gas-phase dissociative ionization e⁻ + Ge(OH)(Me-amd) → Ge(Me-amd) + OH⁺ + 2 e⁻, Me-amd: N,N'-dimethylacetamidinato by B2GP-PLYP-D3(BJ)//ωB97X-D3(BJ) (remark: not checked against measurements) -> 0 K thermochemical limit for the reaction 17.06 eV
gas-phase dissociative ionization e⁻ + Si(O)Me2 → SiMe2⁺ + O + 2 e⁻ by B2GP-PLYP-D3(BJ)//ωB97X-D3(BJ) (remark: not checked against measurements) -> 0 K thermochemical limit for the reaction 14.24 eV
gas-phase dissociative electron attachment e⁻ + AsH2(OiPr) → AsH(OiPr) + H⁻ by CCSD(T)//ωB97X-D3(BJ) (remark: not checked against measurements) -> 0 K thermochemical limit for the reaction 2.22 eV
gas-phase dissociative ionization e⁻ + AlF3(OMe2) → AlF3 + Me2O⁺ + 2 e⁻ by CCSD(T)//ωB97X-D3(BJ) (remark: not checked against measurements) -> 0 K thermochemical limit for the reaction 11.46 eV
the gas-phase dissociative electron attachment e⁻ + Ru(CO)2(CNMe) → Ru(CO)(CNMe)⁻ + CO, CNMe: methyl isocyanide by r2SCAN-D4//ωB97X-D3(BJ) (remark: not checked against measurements) -> 0 K thermochemical limit for the reaction 0.89 eV
PF₃⁻ formation from W(PF₃)₃ by gas-phase DEA with loss of neutral W(PF₃)₂ by B2GP-PLYP-D3(BJ)//ωB97X-D3(BJ) (remark: not checked against measurements) -> 0 K thermochemical limit for the reaction 3.53 eV
gas-phase EI fragmentation SiCl₂I₂ + e⁻ → [SiClI₂]⁺ + Cl + 2e⁻ by B2GP-PLYP-D3(BJ)//ωB97X-D3(BJ) (remark: not checked against measurements) -> 0 K thermochemical limit for the reaction 11.68 eV
the gas-phase dissociative electron attachment e⁻ + LaH → La + H⁻ by B2GP-PLYP-D3(BJ)//ωB97X-D3(BJ) (remark: not checked against measurements; includes a large, rough spin-orbit shift; spin-contaminated; an atom's spin-orbit lowering may be too small) -> 0 K thermochemical limit for the reaction 2.08 eV
gas-phase reaction e + NiCl₂(AsH₃) → NiCl(AsH₃) + Cl⁺ + 2e by ωB97M-V//ωB97X-D3(BJ) (remark: not checked against measurements; the double hybrid and the other functionals disagree) -> 0 K thermochemical limit for the reaction 15.95 eV
Br⁻ + In channel in DEA to gaseous InBr by PBE0-D3(BJ)//ωB97X-D3(BJ) (remark: not checked against measurements) -> 0 K thermochemical limit for the reaction 0.60 eV
dissociative electron attachment to gas-phase SiH₂(SH) yielding H⁻ and SiH(SH) by PBE0-D3(BJ)//ωB97X-D3(BJ) (remark: not checked against measurements) -> 0 K thermochemical limit for the reaction 1.76 eV
the gas-phase ion-pair formation e⁻ + BH2(SiH3) → BH2⁺ + SiH3⁻ + e⁻ by B2GP-PLYP-D3(BJ)//ωB97X-D3(BJ) (remark: not checked against measurements) -> 0 K thermochemical limit for the reaction 10.53 eV
the gas-phase ion-pair formation e⁻ + Co(CO)(NO)(SMe2) → Co(CO)(SMe2)⁺ + NO⁻ + e⁻ by PBE0-D3(BJ)//ωB97X-D3(BJ) (remark: not checked against measurements) -> 0 K thermochemical limit for the reaction 7.48 eV
electron-induced heterolysis SeBr(NH₂) → SeBr⁺ + NH₂⁻ in the gas phase by PBE0-D3(BJ)//ωB97X-D3(BJ) (remark: not checked against measurements) -> 0 K thermochemical limit for the reaction 11.03 eV
gas-phase EI fragmentation CH₃F + e⁻ → [CH₂F]⁺ + H + 2e⁻ by PBE0-D3(BJ)//ωB97X-D3(BJ) -> 0 K thermochemical limit for the reaction 13.28 eV
gas-phase dissociative ionization e⁻ + SiH3(tBu) → SiH3 + tBu⁺ + 2 e⁻ by PBE0-D3(BJ)//ωB97X-D3(BJ) (remark: not checked against measurements) -> 0 K thermochemical limit for the reaction 9.87 eV
Ir(O)H⁻ formation by electron attachment to gas-phase IrO₂H with loss of a neutral oxygen atom by B2GP-PLYP-D3(BJ)//ωB97X-D3(BJ) (remark: not checked against measurements) -> 0 K thermochemical limit for the reaction 4.21 eV
electron-impact ion-pair formation from gas-phase ScO(OH) giving Sc(OH)⁺ and O⁻ by r2SCAN-D4//ωB97X-D3(BJ) (remark: not checked against measurements) -> 0 K thermochemical limit for the reaction 11.59 eV
gas-phase dissociative electron attachment e⁻ + ZnEt(SH) → ZnEt⁻ + SH by CCSD(T)//ωB97X-D3(BJ) (remark: not checked against measurements) -> 0 K thermochemical limit for the reaction 2.90 eV
gas-phase ion-pair formation e⁻ + BH(OtBu) → BH⁻ + OtBu⁺ (rearranged) + e⁻ by ωB97M-V//ωB97X-D3(BJ) (remark: not checked against measurements) -> 0 K thermochemical limit for the reaction 10.78 eV
NbCl⁻ formation by electron attachment to gas-phase NbCl₂ with loss of a neutral chlorine atom by r2SCAN-D4//ωB97X-D3(BJ) (remark: not checked against measurements; a ground state's spin is unsure) -> 0 K thermochemical limit for the reaction 3.83 eV
gas-phase ion-pair formation e⁻ + PhPO3H2 → C6H6O3P⁺ (SMILES [O]P(=O)(O)c1ccccc1) + H⁻ + e⁻, parent molecule: phenylphosphonic acid by B2GP-PLYP-D3(BJ)//ωB97X-D3(BJ) (remark: not checked against measurements; a ground state's spin is unsure) -> 0 K thermochemical limit for the reaction 13.84 eV
the gas-phase dissociative electron attachment e⁻ + Mo(iPrCp)2H → Mo(iPrCp)H⁻ + iPrCp by r2SCAN-D4//ωB97X-D3(BJ) (remark: not checked against measurements; a ground state's spin is unsure) -> 0 K thermochemical limit for the reaction 3.83 eV
the gas-phase dissociative ionization e⁻ + Mo(CO)3(NH3) → Mo(CO)3⁺ + NH3 + 2 e⁻ by PBE0-D3(BJ)//ωB97X-D3(BJ) (remark: not checked against measurements) -> 0 K thermochemical limit for the reaction 9.37 eV
gas-phase reaction e + SnFCl → SnF + Cl⁺ + 2e by B2GP-PLYP-D3(BJ)//ωB97X-D3(BJ) (remark: not checked against measurements) -> 0 K thermochemical limit for the reaction 16.90 eV
gas-phase ion-pair formation e⁻ + HfH(NMe2)2 → Hf(NMe2)2⁺ + H⁻ + e⁻ by r2SCAN-D4//ωB97X-D3(BJ) (remark: not checked against measurements) -> 0 K thermochemical limit for the reaction 8.09 eV
gas-phase dissociative electron attachment e⁻ + ZnMe(vinyl) → ZnMe + C2H3⁻ by r2SCAN-D4//ωB97X-D3(BJ) (remark: not checked against measurements) -> 0 K thermochemical limit for the reaction 2.78 eV
gas-phase dissociative electron attachment e⁻ + InEt2Cl → InEt2⁻ + Cl by ωB97M-V//ωB97X-D3(BJ) (remark: not checked against measurements) -> 0 K thermochemical limit for the reaction 3.11 eV
gas-phase ion-pair formation e⁻ + Ga(EtCp) → Ga⁺ + EtCp⁻ + e⁻ by PBE0-D3(BJ)//ωB97X-D3(BJ) (remark: not checked against measurements) -> 0 K thermochemical limit for the reaction 7.92 eV
the gas-phase dissociative ionization e⁻ + IrF2Cl2 → IrFCl2⁺ + F + 2 e⁻ by CCSD(T)//ωB97X-D3(BJ) (remark: not checked against measurements; a ground state's spin is unsure) -> 0 K thermochemical limit for the reaction 13.11 eV
gas-phase dissociative ionization e⁻ + SiF4(py) → SiF4⁺ + pyridine + 2 e⁻, py: pyridine by r2SCAN-D4//ωB97X-D3(BJ) (remark: not checked against measurements) -> 0 K thermochemical limit for the reaction 15.15 eV
the gas-phase dissociative electron attachment e⁻ + HfCl3(acac) → HfCl3⁻ + acac, acac: acetylacetonato by B2GP-PLYP-D3(BJ)//ωB97X-D3(BJ) (remark: not checked against measurements) -> 0 K thermochemical limit for the reaction 4.47 eV